Computed values

| crystal | system | method | remark | result |
|---|---|---|---|---|
| bare Co(0001) | reaction C2H5O* → C2H4O + H* at a full inhibitor layer of ethanol (bound by EtOH → C2H5O* + ½ H2; 5.4 per nm²), 1.47 nm² cell | r2SCAN+rVV10 | - | Bader charge of the reacting C atom at the transition state 0.51 e; Bader charge of the reacting O atom at the transition state -1.17 e; Bader charge of the reacting H atom at the transition state -0.14 e |
| clean (010) surface of orthorhombic NiSi (Pnma, b < a and b < c) | reaction Hf(NMe2)4 → C8H23HfN4* + H* (by C-H scission; Hf(NMe2)4 = tetrakis(dimethylamido)hafnium) at a full inhibitor layer of aniline (bound by aniline → C6H6N* + H*; 2.7 per nm²), 1.13 nm² cell | r2SCAN+rVV10 | the slab has a lower form | Bader charge of the reacting C atom at the transition state 0.56 e; Bader charge of the reacting H atom at the transition state -0.55 e |